Computed values

r2SCAN run on Zr4SiC2 (P21/m), neutral Si vacancy, 28-atom cell, from the pure elements finished: defect formation energy = 2.89 eV
SevenNet-l3i5 (machine-learned potential) run on Ag4HfMg5 (P4/mmm), neutral Ag vacancy (12-fold site), supercell size: 40 atoms, reference: pure elements finished: defect formation energy = 0.76 eV